Simulation summary

With r2SCAN+U, we obtain for calcium manganate [R-3, no. 148] an energy separation to the next valence band of the same spin of 0.23 eV.